Simulation summary

crystal & space group & case & method & remark & static dielectric constant \\
\hline
NaAl$_{2}$S$_{3}$I & #8 & -1.5% isotropic strain within the (001) plane & r2SCAN & - & 6.5 \\
Rb$_{2}$OsO$_{2}$F$_{4}$ & #12 & +0.75% [010]/[100] shear strain & r2SCAN+D3(BJ)-ATM & - & 7.0 \\
FrCuS & #63 & - & PBEsol & - & 8.3 \\
chalcopyrite MgSiAs$_{2}$ & #122 & - & PBEsol+D3(BJ)-ATM & doubtful & 12.3 \\